First-principles data

r²SCAN run on Ba2Ru (P63mc) finished: DOS near E_F (about ±0.2 eV) = 0.754 states/eV per atom
LDA run on fluorite-type CoSi2 (Fm-3m), -1% uniaxial strain along [111] finished: DOS near E_F (about ±0.2 eV) = 0.334 states/eV per atom, average Fermi velocity = 7.565 10⁵ m/s, energy difference ΔE with respect to the unstrained lattice = 1.080 meV/atom, uniaxial stress (tension positive) = -2.744 GPa